Computed values

| Crystal | Case | Theory | Remark | Mean ICOHP per H-N bond, added H with 1 N neighbors [eV] | ICOBI_avg (H–N) for added H with 1 H–N bonds |
|---|---|---|---|---|---|
| AlN(10-10), with one NH2 on each top Al and one H on each top N, after adsorbing 6.5 HF per nm² | 0.93 nm² cell | r2SCAN+rVV10 | from a provisional projection | -9.19 | 0.89 |
| slab of GaN(0001) passivated with OH on ¾ of its uppermost Ga atoms and H<sub>2</sub>O on the remaining ¼, at an added HF coverage of 3.8 per nm² | 1.05 nm² cell | r2SCAN+rVV10 | a rebuilt layer, which a real surface needn't reach; from a provisional projection; the polar slab has an unscreened field; the starting surface has a lower form | -9.24 | 0.82 |